Simulation summary

| Compound | Case | Functional | Remark | Mean F-Ti ICOHP (added F bonded to 2 Sr and 1 Ti, with at least one of those over 0.6 Å above it) [eV] | Mean F-Ti bond order ICOBI (added F bonded to 2 Sr and 1 Ti, with at least one of those over 0.6 Å above it) | Mean F-Sr ICOHP (added F bonded to 2 Sr and 1 Ti, with at least one of those over 0.6 Å above it) [eV] | Mean F-Sr bond order ICOBI (added F bonded to 2 Sr and 1 Ti, with at least one of those over 0.6 Å above it) |
|---|---|---|---|---|---|---|---|
| TiO$_2$-terminated tetragonal SrTiO$_3$ (001), bare before modification, with 9.9 O/nm² substituted by 2 F each | 1.21 nm² supercell | r2SCAN+rVV10 | a rebuilt layer, which a real surface needn't reach; from a provisional projection; the slab may be too thin | -4.04 | 0.52 | -0.61 | 0.06 |